Computed values

| formula | symmetry | case | method | result |
|---|---|---|---|---|
| Ni2AuSn | Pmmn, orthorhombic | 119Sn nuclear gamma resonance (NGR) spectrum | DFT-r2SCAN | isomeric shift of Sn referred to CaSnO3 or SnO2 1.42 mm/s; Sn quadrupole splitting -0.12 mm/s; principal EFG component Vzz at the Sn site 1.37 ×10²¹ V/m²; Sn quadrupolar asymmetry parameter ηQ 0.40 |
| ZrMn2GeC | Cmcm, orthorhombic | - | DFT-r2SCAN | ΔEf -0.4 eV per atom |
| CsTl2LaF6 | R3 | - | DFT-r2SCAN | energy offset between the first and second valence bands 0.32 eV |
| MnGa2Cl8 | Pc, monoclinic | - | r²SCAN+U+rVV10 | ⟨q_Bader⟩(Mn) 1.46 e; ⟨q_Bader⟩(Ga) 1.65 e; ⟨q_Bader⟩(Cl) -0.59 e |
| Ni2IrZnB | P4/mmm, tetragonal | - | DFT-r2SCAN | Ni–B nearest-neighbor distance 1.91 angstrom; Ir–B nearest-neighbor distance 2.00 angstrom; Ir–Zn nearest-neighbor distance 2.70 angstrom |
| CaYPt4 | F-43m, cubic | - | DFT-r2SCAN | ⟨q_Bader⟩(Ca) 1.39 e; ⟨q_Bader⟩(Y) 1.80 e; ⟨q_Bader⟩(Pt) -0.80 e |
| C6H10N3O6PZn | P-1, triclinic | - | DFT-HSE06 | calculated smallest direct band-gap energy Eg,dir 6.01 eV; calculated fundamental gap including spin–orbit effects 6.00 eV |
| Ca2YMgSe4 | P2/m, monoclinic | - | DFT-r2SCAN | stiffness coefficient c44 48.1 GPa; stiffness coefficient c55 46.2 GPa; stiffness coefficient c66 39.0 GPa; stiffness coefficient c15 -10.3 GPa; stiffness coefficient c25 11.6 GPa; stiffness coefficient c35 1.6 GPa |
| In2Sn3Cl8 | C2/m, monoclinic | - | r²SCAN+rVV10 | per-atom electron population of the occupied In(5s) states 1.9; In 5s-band center vs. VBM (occupied states) -2.37 eV; per-atom electron population of the occupied In(5p) states 0.7; per-atom electron population of the occupied Sn(5s) states 1.9; Sn 5s-band center vs. VBM (occupied states) -5.06 eV; per-atom electron population of the occupied Sn(5p) states 1.4 |
| Cu3Si2 | R-3m, rhombohedral | - | DFT-r2SCAN | per-atom electron population of the occupied Cu(3d) states 9.7; occupied Cu 3d band centre relative to EF -3.72 eV; per-atom electron population of the occupied Si(3p) states 3.0; occupied Si 3p band centre relative to EF -5.24 eV |
| ScZrSe2 | Imm2, orthorhombic | - | DFT-HSE06 | calculated band gap Eg 0.0 eV |
| AuScSnTe3 | P21/m, monoclinic | - | r²SCAN+rVV10 shifted to the HSE06 gap | n∞ 4.18; electronic dielectric constant 17.4; index of refraction at 589 nm 5.38; optical birefringence (λ → ∞) 0.480; birefringence (λ = 589 nm) 0.928; E_onset (direct absorption, α = 1/μm) 0.87 eV |
| LaPd4Se2 | P42/mnm, tetragonal | - | DFT-r2SCAN | interband part of Im ε(ω) at a photon energy of 0.5 eV 15; interband part of Im ε(ω) at a photon energy of 0.75 eV 13; interband part of Im ε(ω) at a photon energy of 1 eV 13; interband part of Im ε(ω) at a photon energy of 1.25 eV 21; interband part of Im ε(ω) at a photon energy of 1.5 eV 28; interband part of Im ε(ω) at a photon energy of 2 eV 18 |
| Ca4IrIn | C2/c, monoclinic | - | DFT-r2SCAN | worst-axis ρ0λ 44.2 ×10⁻¹⁶ Ω m² |
| Sc2Ti2CSb2 | I4/mmm | - | DFT-r2SCAN | DOS at EF 0.55 per eV per atom |
| C12H20N6O2 | P-1, triclinic | - | r²SCAN+rVV10 | avg. Bader vol. (C) 7.5 Å^3; avg. Bader vol. (H) 6.0 Å^3; avg. Bader vol. (O) 17.0 Å^3; avg. Bader vol. (N) 12.8 Å^3 |
| RbTcO3 | P-1, triclinic | - | DFT-r2SCAN | separation of the two highest valence bands in the VBM spin channel 1.51 eV |
| YNi4Sn | Cmmm, orthorhombic | - | DFT-r2SCAN | elastic shear modulus 66.4 GPa; modulus of elasticity 173 GPa; negative ratio of transverse to axial strain 0.30; theoretical density 8.17 g/cm³; incompressibility K 147 GPa; elastic anisotropy index Aᵁ 0.43 |
| Ta2Mn | Cmcm, orthorhombic | - | DFT-r2SCAN | plasma energy 4.87 eV; root-mean-square Fermi velocity 5.79 ×10⁵ m/s; product of electrical resistivity ρ and carrier mean free path λ 12.6 ×10⁻¹⁶ Ω m²; ħω_p,min 3.53 eV; ħω_p (max) 5.53 eV; resistivity scaling figure of merit ρλ for the best axis 9.87 ×10⁻¹⁶ Ω m² |
| Nb4CoNi | P4/mcc, tetragonal | - | DFT-r2SCAN | absorption cross section per unit volume of a small sphere in water from 400 to 700 nm 11 μm²/μm³; absorption cross section per unit volume of a small sphere in water from 700 to 1350 nm 3.3 μm²/μm³ |
| AlV2Te4 | Fd-3m, cubic | - | r²SCAN+rVV10 | elastic shear modulus 25.5 GPa; modulus of elasticity 67.4 GPa; negative ratio of transverse to axial strain 0.32; theoretical density 5.62 g/cm³; incompressibility K 62.5 GPa; elastic anisotropy index Aᵁ 0.09 |
| Mn(HF2)2 | Fddd | - | DFT-HSE06 | calculated smallest direct band-gap energy Eg,dir 6.65 eV |
| Na4NpO5 | I4/m, tetragonal | - | DFT-HSE06 | calculated smallest direct band-gap energy Eg,dir 4.19 eV |
| LiNiBr4 | P21/c, monoclinic | - | r²SCAN+U+rVV10 | maximum integrated spin magnetization within an atomic sphere 1.32 μ_B; ΔE (lowest non-altermagnetic order minus lowest altermagnetic order) -14 meV per magnetic atom |